CH adsorbed on (111)-oriented NiSi with Ni/Si termination after predeposition of 10.4 Si atoms/nm², A = 1.16 nm² | RPBE//rev-vdW-DF2 (remark: the same calculation in rev-vdW-DF2 missed its lab check on clean surfaces) | reaction energy of formation from gaseous CH4 and gaseous H2 0.87 eV | change in adsorbate binding energy from the clean surface (positive = weakened, negative = strengthened) -0.43 eV
substitutional hydrogen on an oxygen site, H_O, in amorphous indium gallium zinc oxide (In:Ga:Zn = 3:1:1), averaged across sites, E_F at the CBM, relative to half the O2 and half the H2 energies | HSE06 hybrid DFT (remark: a learned potential made the glass; not checked against measurements; some of its traps are shallow in r2SCAN, and may ionise in a larger cell) | charged-state formation energy (q = -1) 4.75 eV
Ru(CO) on the (10-11) surface of ruthenium | r2SCAN+rVV10//rev-vdW-DF2 (remark: the same calculation in rev-vdW-DF2 missed its lab check) | formation energy relative to Ru(s), CH4(g), H2O(g) and H2(g) 1.58 eV
CCH(O)CH2CH2CCHCH2CH ring adsorbed on Ir(111) | r2SCAN+rVV10//rev-vdW-DF2 (remark: the same calculation in rev-vdW-DF2 missed its lab check) | formation energy E_f with respect to gaseous H2O, CH4 and H2 7.33 eV
a vacancy of W in amorphous W2C, mean over sites | RPBE on r2SCAN geometries (remark: not checked against measurements; a learned potential made the glass; sites were chosen for an easy hop of the host's atom) | vacancy formation energy relative to bulk W 1.10 eV
Al3Sc (Pm-3m, no. 221), V_Al^{0} defect | r2SCAN meta-GGA (remark: not checked against measurements) | formation energy referenced to bulk Al 1.51 eV
substitutional nitrogen impurity (N_O) in amorphous In-Ga-Zn-O of composition In:Ga:Zn = 2:1:1, fourfold oxygen site, In–O bonds of 2.10, 2.17, 2.19 and 2.38 Å before substitution, ε_F at the CBM, ½N2 and ½O2 as references | HSE06 hybrid DFT (remark: a learned potential made the glass; not checked against measurements, and a related check on crystals missed; a single hole may be bound too weakly; one site in one model) | charged-state formation energy (q = 0) 4.68 eV
O_i defect in amorphous In-Zn oxide, cation ratio In:Zn = 5:1, at a site where it rests at charge 0 as a peroxide ion, with O bonded to In at 2.24 Å, In at 2.26 Å, In at 2.48 Å, and O bonded to Zn at 1.99 Å, In at 2.16 Å, In at 2.47 Å, Fermi level at the conduction band minimum, against ½O2 | DD-PBE0 (remark: a learned potential made the glass; not checked against measurements, and a related check on crystals missed; one site in one model) | charged-state formation energy (q = 0) 0.65 eV | charged-state formation energy (q = -2) -1.02 eV
SiN adsorbed on Si-terminated C54-TiSi2(111) | optB88-vdW//rev-vdW-DF2 (remark: the same calculation in rev-vdW-DF2 missed its lab check) | formation energy E_f with respect to gaseous NH3, SiH4 and H2 -0.34 eV
interstitial molecular N2 in amorphous indium zinc oxide (In:Zn = 1:5), void-edge site that at charge 0 holds an end-on N2 molecule, distal N not bonded to a metal, proximal N 2.57 Å from In, Fermi energy at the conduction band bottom, N2 gas as reference | HISS (remark: a learned potential made the glass; not checked against measurements; without dispersion; one site in one model) | charged-state formation energy (q = 0) 1.15 eV
CH3CH2CH2C adsorbed on Al-terminated γ-TiAl(110) | r2SCAN+rVV10//rev-vdW-DF2 (remark: the same calculation in rev-vdW-DF2 missed its lab check; the slab's lower magnetic state isn't used) | reaction energy of formation from gaseous CH4 and gaseous H2 2.91 eV
CHNH on the (111) surface of nickel | RPBE//rev-vdW-DF2 (remark: the same calculation in rev-vdW-DF2 missed its lab check) | formation energy E_f with respect to gaseous CH4, NH3 and H2 2.12 eV